According to DFT (r2SCAN), an O vacancy holding one H in amorphous In-Zn oxide (In:Zn = 1:2) (charge +1, with H bonded to Zn at 1.69 Å, In at 2.08 Å, Zn at 2.16 Å, and 2.63 Å from the nearest O) (remark: a learned potential made the glass; this method's wavenumbers just missed their lab check) has a highest harmonic wavenumber of H of 1403 cm⁻¹ and a net atomic charge of H from Bader analysis of -0.50 e. According to r2SCAN+rVV10, a C atom (bonded to O and 2 C, and to O of the surface) of intact adsorbed acetylacetone (enol) on clean (-111)-oriented monoclinic HfO2 surface (coverage 0.76 per nm²) (remark: at best metastable, as a reacted form is lower) has an internuclear distance of the carbon-oxygen bond of 1.46 angstrom, a min. C-C bond distance of 1.51 angstrom, a largest bonded C–C distance of 1.53 angstrom, a C–O bond length to the surface of 1.40 angstrom and a perpendicular height above the outermost heavy atom of the adsorbate-free substrate of 1.1 angstrom. According to scalar-relativistic MP2, the Sc + Te system (two neutral atoms in free space) (lowest electronic state found, relative to the separate atoms) (remark: not checked against measurements) has an interaction energy ΔE_int at 2 Å of -0.223 eV and an interaction energy ΔE_int at 2.2 Å of -2.618 eV. At the RPBE//rev-vdW-DF2 level, HCOO adsorbed on Ru(0001) (remark: the same calculation in rev-vdW-DF2 missed its lab check) shows a formation energy relative to H2O(g), CH4(g) and H2(g) of 1.57 eV. According to RPBE on r2SCAN geometries, vacancy-mediated migration of Si in ruthenium aluminide [Pm-3m] (on Al's site, paired with a vacancy of Al) (remark: not checked against measurements; a structure wasn't relaxed in its final electronic state; the vacancy wasn't relaxed in its final electronic state) has an impurity–vacancy binding energy (positive if attractive) of 0.02 eV. According to r2SCAN-D4/SMD//B3LYP-D4, the aqueous cleavage of the Si-N bond of Si(OSi(OH)3)(OH)2-NHSiH3 (a cluster model of nitride with silica on it) by H3PO4 (3 further explicit waters, etchant at 1 mol/L, associative path) (remark: this method missed its lab check) has a G_rel of the reactant complex (RC) at 25 °C, with the infinitely separated reactants set to zero of 6.1 kJ/mol, a Gibbs free energy of the first transition state (Si-O bond formation) relative to the separated reactants at 25 °C of 19.8 kJ/mol, a Gibbs energy of the addition intermediate at 25 °C measured from the isolated reactants of -9.9 kJ/mol, a Gibbs energy at 25 °C of the second transition state, where the silicon–nitrogen bond breaks, referenced to infinitely separated reactants of 2.4 kJ/mol and a relative free energy of the product complex (PC) at 25 °C, with the sum of the isolated reactants set to zero of -51.9 kJ/mol. According to DFT (LDA), calcium and zirconium co-doped Al0.75Sc0.25N, rocksalt phase, at 2.08% and 2.08% of the cation sites, respectively (stress-free, one quasi-random Al34Sc12ZrCaN48 cell) (remark: the same calculation in HSE06 missed its lab check) has a calculated E_g (counting any defect levels) of 1.2 eV. At the DFT (PBEsol) level, a vanadium-on-Co substitution in cobalt monosilicide [P2_13] (remark: not checked against measurements; it's magnetic in only some functionals) shows a formation energy relative to the most stable V site in the extreme Co-rich limit, where a native defect has zero formation energy of 2.91 eV, a formation energy relative to the most stable V site in the extreme Si-rich limit, where a native defect has zero formation energy of 0.00 eV and a formation energy relative to the most stable V site, at the midpoint of the chemical potential range of 0.88 eV. At the RPBE//rev-vdW-DF2 level, adsorbed SiHF2 on W(110) (remark: the same calculation in rev-vdW-DF2 missed its lab check) shows a formation energy relative to HF(g), SiH4(g) and H2(g) of -3.39 eV. According to CCSD(T)//ωB97X-D3(BJ), the gas-phase electron-impact dissociative ionization e + InHCl2 → InHCl⁺ + Cl + 2e (remark: not checked against measurements) has a thermodynamic threshold (T = 0 K) of 11.31 eV. According to DFT (r2SCAN), the W-doped Σ5 (310)[001] symmetric tilt grain boundary in bcc Mo (substituting for Mo, 1.27 solute atoms per nm²) (remark: the solute's site lies off the boundary plane) has a minimum W-Mo internuclear distance of 2.64 angstrom, a W solute Bader net charge of -0.16 e and a change in grain boundary normal expansion with respect to the clean boundary of 0.00 angstrom. At the PBE0-D3(BJ) level, gaseous BMe3(PH3) shows a dipole moment of 3.33 D, an energy of the highest occupied molecular orbital of -7.82 eV, a calculated HOMO-LUMO energy gap of 7.32 eV, an E_ZPE of 372.5 kJ/mol, an absolute entropy at 298 K (standard state) of 366 J/(mol K) and a harmonic wavenumber of the strongest infrared band of 959 cm⁻¹.